1. ZrHf2CaN4 [Imma, #74]: r2SCAN meta-GGA volume 12.2 Å³ per atom
2. CsMgN2H3 [Pnma, #62]: r2SCAN+SOC valence spin splitting 0.00 meV, valence spin splitting coefficient α 0.00 eV Å, conduction spin splitting 0.00 meV, conduction spin splitting coefficient α 0.00 eV Å